Simulation summary

Ag2Ta4O11 (R-3c) | r2SCAN | G 46.2 GPa | elastic modulus (E) 128 GPa | Poisson's ratio σ 0.39 | mass per unit volume 9.00 g/cm³ | bulk modulus of elasticity 187 GPa | universal anisotropy index (5G_V/GR + KV/KR − 6) 5.2
Rb4Pa3USe8 (R-3m) | r2SCAN+rVV10 | volume 30.8 Å³ per atom